Computed values

Within BEEF-vdW, the (001) β-TiCu4 surface (t_film = 6.4 Å) (remark: doubtful: it includes the strain energy of another functional's geometry) is found to have a surface energy of 1.65 J/m². Within LDA, the (10-10) Ga3As2Sb surface [P31m] (t_film = 18.5 Å) (remark: doubtful: it includes the strain energy of another functional's geometry) is found to have a surface energy of 0.62 J/m². Within r2SCAN+rVV10, a 2D slab of TlAsS2 [P-1] (1L nanosheet) is found to have a mean distance to the nearest neighbour of 2.416 Å, a height between the outermost atoms of 3.609 Å, a lattice constant a of 5.851 Å and a lattice constant b of 6.206 Å. Within BEEF-vdW, the (110) AuSb surface [Fm-3m] (t_film = 4.0 Å) is found to have a work function of 4.36 eV. Within HSE06, ZrV2 [P63/mmc] (remark: doubtful: it includes the strain energy of another functional's geometry) is found to have a formation energy of 0.09 eV per atom. Li2AgAsSe3S [Cm] was studied in PET-MAD-S 1.6 (machine-learned potential), where its shear modulus (Hill average) equals 12.42 GPa, its Young's modulus (Hill average) equals 33.29 GPa, its highest zone-centre vibration of the computed cell equals 406.2 cm⁻¹, its energy of mixing from Li2AgAsS4 and Li2AgAsSe4 in the I-42m structure equals 1.181 meV/atom, its Poisson's ratio (Hill average) equals 0.340 and its longitudinal speed of sound in a polycrystal equals 3.511 km/s. Within vdW-DF-C09, a neutral missing C atom (v_C) (site 2 of 5) in Nb2Si3C5 [P3m1] (40-atom supercell, referenced to the pure elements) (remark: doubtful: it includes the strain energy of another functional's geometry) is found to have a formation energy of 1.47 eV. Within HSEsol, the (101) CuSO4 surface [P-42c] (t_film = 7.9 Å) (remark: doubtful: this k-mesh is coarse for a metal) is found to have an ionization potential of 9.16 eV. Within r2SCAN+SOC, the (010) ordered W0.5Mo0.5GeSi surface [Amm2] (t_film = 6.9 Å) (remark: doubtful) is found to have a density of states within about 0.2 eV of the Fermi level of 0.613 states/eV per atom. Al2S2Se [I41md] was studied in PBEsol, where its formation energy equals -0.98 eV per atom. Within PBEsol, a (110) slab of ordered PdIn0.5Al0.5 (about 9 Å thick, with zinc in place of the outermost aluminum) is found to have a mean distance to the nearest neighbour of 2.600 Å, a height between the outermost atoms of 6.876 Å and a distance from a replaced site to the nearest atom of the rest of the film of 2.653 Å. Within r2SCAN+rVV10, an In dopant on a Cr site (In_Cr) in CrMnO4 [Cmcm] (site fraction 1/6) (remark: not the ground state) is found to have a net spin moment of the cell of 27 μB and a largest spin moment on one atom of 3.638 μB. Neutral antisite Mo on the Te sublattice (Mo_Te) (next to 1 Mo and 2 W) in a sheet of W2MoS4Te2 (27-atom supercell, referenced to the pure elements) was studied in HSE06 (remark: doubtful: it includes the strain energy of another functional's geometry), where its formation energy equals 3.97 eV. NbIr [Pmma] was studied in HSE06, where its density of states within about 0.4 eV of the Fermi level equals 0.695 states/eV per atom. the (110) ordered Hf0.8Zr0.2Fe surface [P4/mmm] (t_film = 8.8 Å) was studied in PBEsol, where its surface energy equals 2.43 J/m². Within LDA, CaMg8Rh4 [I4/mmm] is found to have a formation energy of -0.35 eV per atom. the (110) Ca2Ge3O8 surface [C2/m] (t_film = 15.4 Å) was studied in r2SCAN+D3(BJ)-ATM, where its electron affinity equals 3.25 eV. A neutral missing Cu atom (v_Cu) (site 2 of 2) in CaMg6Cu6 [C2/m] (26-atom supercell, referenced to the pure elements) was studied in HSE06 (remark: doubtful: it includes the strain energy of another functional's geometry), where its formation energy equals 1.15 eV. Within HSE06, the (001) surface of Sr3SeTe2 [Immm] (13.8 Å film) is found to have an electron affinity of 2.53 eV. Within HSE12, the (110) surface of LiCN [Pnma] (10.1 Å film) is found to have an ionization potential of 8.80 eV. A Ni dopant on a Co site (Ni_Co) in RuCo2PtAl4 [C2/m] (site fraction 1/8) was studied in MS-PBEl, where its density of states within about 0.4 eV of the Fermi level equals 0.329 states/eV per atom. Sc6CoTe2 [P-62m] was studied in HSE06, where its density of states within about 0.4 eV of the Fermi level equals 0.757 states/eV per atom. Within HISS, a neutral missing Au atom (v_Au) (11-fold site) in Au7Ag2In2 [C2/m] (periodic cell with 33 atoms) is found to have a density of states within about 0.4 eV of the Fermi level of 0.254 states/eV per atom. Fe4RhNi3 [Pmma] was studied in rMS-RPBEl, where its density of states within about 0.4 eV of the Fermi level equals 0.851 states/eV per atom, its spin polarisation near the Fermi level equals -35.32 % and its largest spin moment on one atom equals 2.807 μB. Hg6Zn3TeS5Se3 [P1] (pair arrangement: intermediate) was studied in HSE06, where its calculated widest gap near the Fermi level equals 0.671 eV and its calculated gap between filled and empty levels equals 0.671 eV. the (100) NbPd8 surface [I4/mmm] (t_film = 16.5 Å) was studied in PBEsol, where its density of states within about 0.2 eV of the Fermi level equals 0.948 states/eV per atom. the (100) HfTa2N surface [P4/nmm] (t_film = 6.5 Å) was studied in HSE06, where its calculated band gap equals 0.00 eV. A (110) slab of MgF2 (roughly 10 angstroms thick) was studied in rVV10, where its ionization potential equals 8.89 eV. Within PBEsol, ErIr2Si2 [I4/mmm] (remark: doubtful) is found to have a density of states within about 0.4 eV of the Fermi level of 1.167 states/eV per atom. Within sX-LDA, the (110) BaI2O6 surface [C2/c] (t_film = 12.3 Å) is found to have a calculated smallest direct gap of 4.957 eV. Within r²SCAN, HfNbTaTiC4 [P-1] is found to have a density of 10.13 g/cm³, a mean distance to the nearest neighbour of 2.220 Å, a lattice constant a of 5.484 Å, a lattice constant b of 6.334 Å, a lattice constant c of 6.334 Å and a mean distance from Ti to its 6 nearest neighbours of 2.214 Å. Within PBEsol, the (100) URh2Ge2 surface [P4/nmm] (t_film = 8.3 Å) (remark: not the ground state) is found to have a work function of 4.32 eV.